Computed values

BaAlSi (P-6m2), (11-22) surface / r2SCAN meta-GGA / surface energy γ 0.76 J/m²